Simulation summary

Calculations on the reaction O-H* + SiMe3(NMe2) → O-SiMe3* + HNMe2 (SiMe3(NMe2) = (dimethylamino)trimethylsilane) on TiN(111) terminated by a full O overlayer where the next N plane would sit, with one H per three O (in-plane cell area 0.93 nm²) with optB88-vdW//r2SCAN+rVV10 (remark: not checked against measurements) yield a reaction energy (from the separated reactants to the adsorbed products) of -1.01 eV, a reaction energy (from the separated reactants to the separated products) of -0.80 eV and a desorption energy of the gaseous product of 0.21 eV.
With rev-vdW-DF2//r2SCAN+rVV10, we obtain for the reaction SiHCl3(g) → SiCl3* + H* (dissociative adsorption) at two neighbouring top atoms (bare Si and bare Si) on otherwise H-covered 4H-SiC(0001) (0.98 nm² cell) (remark: r2SCAN+rVV10 missed its lab check on barriers; a barrierless path may exist; a spin crossing wasn't calculated; its electronic state is in doubt) an activation barrier (from the adsorbed state) of -0.05 eV, a transition-state energy (relative to the separated reactants) of -0.39 eV, a reverse barrier of 2.34 eV and an overall barrier (largest rise from any state to a later one) of 0.00 eV.
With r2SCAN on HSE06 geometries, we obtain for the (Si_{Ga}–O_{i}) defect complex in β-Ga2O3 (space group C2/m) (charge 0, spin 1/2, on the Ga site with 4 O at a mean 1.84 Å, about C1 symmetry, nucleus: O with 1 Si at 1.76 Å, 2 Ga at 1.92 to 2.02 Å and 1 O at 2.01 Å, 2.01 Å from the atom with the most spin) (remark: this charge is never the stable one; in a test radical the isotropic part was over 25% off the all-electron value) an isotropic ¹⁷O hyperfine coupling a of -66.9 MHz and an axial ¹⁷O hyperfine coupling b (A∥ = a + 2b) of -45.4 MHz.
Calculations on the gas-phase dissociation SiH3(OiPr) → SiH2(OiPr) + H with ωB97M-V//ωB97X-D3(BJ) (remark: not checked against measurements) yield a bond dissociation energy at 0 K of 3.93 eV.
Calculations on the Ni_{Hf} defect in monoclinic HfO2 (space group P2_1/c) with DD-RSH-CAM yield a distance from the Ni atom to its nearest neighbour, O (charge +2) of 1.91 Å, a displacement of the Ni atom from the lattice site (charge +2) of 0.44 Å, a distance from the Ni atom to its nearest neighbour, O (charge +1) of 1.86 Å, a displacement of the Ni atom from the lattice site (charge +1) of 0.46 Å, a distance from the Ni atom to its nearest neighbour, O (charge 0) of 1.91 Å and a displacement of the Ni atom from the lattice site (charge 0) of 0.31 Å.
With RPBE//r2SCAN+rVV10, we obtain for the etch step *RuCl2 + *Cl → RuCl3(g) (the Ru is an adatom, and takes Cl from the terrace) on Cl-covered Ru(0001) (4.0 Cl atoms per nm² on the terrace) (1.01 nm² slab cell) (remark: not checked against measurements; a structure isn't fully relaxed) a reaction energy (to the adsorbed product in its lowest form found) of 1.01 eV.
Calculations on substitutional Cu on the Rh site at the Σ3 (112)[1-10] symmetric tilt grain boundary of CsCl-type RhAl (solute coverage of one atom per 0.87 nm²) with r²SCAN (remark: not checked against measurements) yield a Rice-Wang change in the work of separation per solute atom (negative if embrittling) (solute at its most stable site on either fracture surface) of -0.50 eV, a change in the work of separation per area (solute at its most stable site on either fracture surface) of -0.09 J/m² and a free-surface segregation energy from a substitutional site in bulk RhAl (negative if bound) (solute at its most stable site on either fracture surface) of -1.25 eV.
With r2SCAN + a Boltzmann size-effect model, we obtain for hcp Zn ((0001)-oriented single crystal, current in the (0001) plane at 90° to [11-20], completely diffuse boundary scattering at the surfaces) a thin-film resistivity at 295 K (5 nm thick) of 12.8 μΩ cm, a thin-film resistivity at 295 K (10 nm thick) of 10.1 μΩ cm and a thin-film resistivity at 295 K (20 nm thick) of 8.56 μΩ cm.
Calculations on a free-standing (-111) slab of monoclinic (P21/c) Hf0.5Zr0.5O2 with 5 cation layers (Hf and Zr ordered on alternating planes, unpassivated) with r2SCAN+rVV10 (remark: not checked against measurements) yield a mean cation Bader charge in cation layer 1 (counted from the surface, mean of both faces) of 2.63 e, a mean cation Bader charge in cation layer 2 (counted from the surface, mean of both faces) of 2.67 e and a mean cation Bader charge in cation layer 3 (counted from the surface, mean of both faces) of 2.67 e.
With r2SCAN+rVV10, we obtain for P21/c Hf0.5Zr0.5O2 (polar-phase (011) in-plane lattice, ε∥ = +1%, this phase in its lowest-energy epitaxial orientation, single quasirandom Hf16Zr16O64 supercell) an effective coordination number of Hf of 6.4, a mean bond length of Hf of 2.118 Å, an effective coordination number of Zr of 6.4, a mean bond length of Zr of 2.129 Å, an effective coordination number of O of 3.3 and a mean bond length of O of 2.124 Å.
With LAK + Landauer transport, we obtain for the Σ77 (645)[11-2] symmetric tilt grain boundary in CsCl-type RuAl (remark: the same calculation in r2SCAN missed its lab check on pure metals' clean boundaries) a specific resistance of 1.31 fΩ m², a mean electron reflection probability of 64.5 % and a Landauer conductance per area of 0.4920 ×10¹⁵ S/m².
Calculations on F at the Σ11 (113)[1-10] symmetric tilt grain boundary in fcc Rh (most stable site, one solute atom per 0.84 nm²) with r²SCAN yield a shortest F-Rh distance from the solute of 2.10 Å, a Bader charge of the F solute of -0.68 e and a Voronoi volume of the F solute of 14.4 Å³.